With r2SCAN+rVV10, we obtain for Ga2Ru4MnMg in P4/mmm, No. 123 (at 2.5 GPa) a calculated band gap of 0.00 eV.